Computed values

Crystal & Case & Method & Remark & Screening part of the defect-induced Si 2p core-level shift (same atom, with vs. without the defect) [eV] \\
\hline
Si₃N₄ with an overlayer of SiO₂ & Si atom (bonded to 3 N at 1.79 to 2.07 Å; 3.5 Å from the defect's centre; 6.2 Å into the amorphous Si3N4 from the other interface) at an N vacancy (charge -3; 4.6 Å into the amorphous Si3N4 from the interface) in a stack & PBEsol ΔSCF on HSE06 geometries & atoms' shifts narrowly missed their lab check; one small model of the interface; atoms move off their sites; the frozen core made Si's shifts 12% too large in test molecules & -0.22 \\